Computed values

BaPdGa (space group P213) by PBEsol => lowest zone-center optical phonon frequency (negative if imaginary) 42.57 cm^-1
TiAuAl, thin film exposing the (11-20) face, t ≈ 11 Å, outermost Al atoms replaced with Sn by v2-sregTM => net spin moment 0.09 Bohr magnetons per atom